Computed values

| Formula | Space group | System | Theory | Remark | A$_{iso}$(¹⁷⁷Hf) [MHz] | Dipolar ¹⁷⁷Hf hyperfine coupling constant T (A∥ = a$_{iso}$ + 2T) [MHz] |
|---|---|---|---|---|---|---|
| o-HfO$_{2}$ | Pca2$_{1}$ | complex of yttrium replacing hafnium and the oxygen vacancy, charge 0, spin 1/2, on the O site with 3 Hf at a mean 2.10 Å, about C1 symmetry, nucleus: Hf with 7 O at 2.04 to 2.26 Å, 3.51 Å from the atom with the most spin | r2SCAN on HSE06 geometries | hardly checked against measurements for such a metal; the electron may be partly the host's own; the orbital term is left out, and may be large; the isotropic part lacks core polarization | 20.1 | 0.59 |